| compound | space group | theory | remark | total-energy difference E − E_Cc [meV per atom] |
|---|---|---|---|---|
| orthorhombic copper germanium telluride (Cu<sub>2</sub>GeTe<sub>3</sub>) | Imm2, no. 44 | DFT-HSE06 | doubtful: it includes the strain energy of another functional's geometry | 1.20 |